Computed values

| formula | system | method | adsorption-induced change in cell dipole moment, positive with the positive end outward [e Å] | zero-point energy correction to the adsorption energy [eV] | ΔS_ads (harmonic, 250 °C, 1 bar) [J/(mol K)] |
|---|---|---|---|---|---|
| OH-terminated monoclinic HfO2(-111) (2.3 terminal and 2.3 bridging OH nm⁻²) | butanethiol adsorbed, A = 1.31 nm² per cell | r²SCAN+rVV10 | 0.21 | 0.04 | -188 |